First-principles data

removal of the CH3C(O)CHC(CH2)O ligand from adsorbed Ru(CH3C(O)CHC(CH2)O) on Ru(10-11) to form Ru* + CH3C(O)CHC(CH2)O* by rev-vdW-DF2 (remark: this method puts whole depositions too far uphill) -> reaction energy with each species adsorbed separately -0.29 eV
AlH2* → AlH* + H* on Mo(110) by RPBE//rev-vdW-DF2 (remark: this method puts whole depositions too far uphill) -> reaction energy with each species adsorbed separately -0.08 eV